crystal & symmetry & system & functional & remark & result \\
\hline
tetragonal CrAl$_{8}$ & I4/mmm, no. 139 & - & DFT-LDA & - & mean density of states in a window of roughly ±0.2 eV centred on E$_{F}$ 0.553 states/eV per atom; electron spin polarization in an energy window around E$_{F}$ -5.02 %; largest local spin magnetic moment μ$_{spin}$ 2.077 μB \\
monoclinic Pb$_{4}$CdS$_{2}$Te$_{3}$ & Cm, no. 8 & - & DFT (PBEsol) & - & volume per atom 29.3 Å³ per atom \\
rhombohedral Sc$_{4}$S (10$\bar{1}$1) surface & R$\bar{3}$m, no. 166 & slab thickness = 11.7 Å & DFT (r2SCAN) & - & E$_{vac}$ − E$_{F}$ 2.84 eV \\
cubic In$_{3}$P$_{2}$O$_{8}$ & I$\bar{4}$3d, no. 220 & - & hybrid DFT (HSE06) & doubtful: it includes the strain energy of another functional's geometry & formation enthalpy -2.02 eV/atom \\
tetragonal Sc$_{4}$FeGa$_{3}$ (110) surface & P4/mmm, no. 123 & slab thickness = 4.5 Å & DFT (PBEsol) & - & computed E$_{g}$ 0.00 eV \\
orthorhombic SrAgZn$_{2}$In (100) surface & Imm2, no. 44 & slab thickness = 4.3 Å & hybrid DFT (HSE06) & doubtful: it includes the strain energy of another functional's geometry & surface formation energy 0.73 J m⁻² \\
Sc$_{2}$Al$_{3}$Ge$_{2}$ & - & (100)-oriented slab, approximately 10 Å thick, indexed in the ordered unit cell, with Mg on the outermost Al sites & DFT (r2SCAN) & - & E$_{vac}$ − E$_{F}$ 3.39 eV \\
monoclinic IrSb$_{2}$ (010) surface & P2$_{1}$/c, no. 14 & slab thickness = 6.6 Å & hybrid DFT (HSE06) & - & computed min. direct gap 0.834 eV \\